{"formula": "amorphous In-Ga oxide (In:Ga = 1:5)", "case": "Ga atom (bonded to 4 O at 1.81 to 1.89 Å) (the lower in coupling of 2 such), defect-free, quenched sample 4", "xc": "HSE06 on r²SCAN geometries", "remark": "such values missed their lab check; a learned potential made the glass", "⁷¹Ga QCC (C_Q) [MHz]": 18.4}
{"formula": "thermal ALD of IrAl on Al/Ir-terminated IrAl(110) from IrCl(CO)3, then Al(CH3CH(CH2)CH3)3", "case": "doses: 10 Pa for 2 s then 100 Pa for 10 s, with 5 s purges", "xc": "a mean-field microkinetic model on optB88-vdW//rev-vdW-DF2 (worse than guessing on published processes)", "remark": "this model missed its lab check; growth from the precursor alone may be false; the model has no sink for the precursor's carbon, so any that stays limits growth; saturation is unsure, as dense layers rebuild the surface; unlimited, CVD-like growth from an endless supply of gas, off the film's composition, with solid C favoured; the amount may depend on the film's assumed reach", "net Al GPC at 400 °C [atoms/nm²]": 280, "net Ir GPC at 400 °C [atoms/nm²]": 78}
{"formula": "wurtzite GaN", "sg": "P63mc", "case": "P on N's site next to interstitial N, charge +1, C1 symmetry, local vibrational mode: the 5th highest of 6 found about its light atoms, in a phonon gap", "xc": "r²SCAN", "remark": "its lab check passed, but had no case like this", "isotopic shift in harmonic frequency on replacing the defect's ¹⁴N with ¹⁵N [cm⁻¹]": -1.4, "harmonic ¹⁴N → ¹⁵N isotope shift for an N atom 1.74 Å from the defect P atom [cm⁻¹]": -9.0}
{"formula": "InGaZnO4 in the amorphous phase", "case": "O atom (neighbours Ga at 1.84 Å (which has 4 O), In at 2.23 Å (4 O), Zn at 2.35 Å (5 O), In at 2.40 Å (6 O); 5.22 Å from the defect) at an O vacancy holding one H (charge 0; as H on metal; the missing O was bonded to 3 In; nearest metals In at 2.0 Å, In at 2.2 Å, In at 2.3 Å, Zn at 3.1 Å and In at 3.1 Å)", "xc": "HSE06 on r²SCAN geometries", "remark": "not checked against measurements; a learned potential made the glass; the structure isn't a minimum in HSE06; it may ionize in a larger cell; this form is never the stable one in HSE06", "isotropic ¹⁷O hyperfine constant a_iso [MHz]": -40.4, "principal ¹⁷O hyperfine coupling constant of smallest magnitude [MHz]": -32.8, "¹⁷O hyperfine coupling A_yy (intermediate-magnitude principal value) [MHz]": -33.1, "¹⁷O HFC tensor principal value of greatest magnitude [MHz]": -55.2}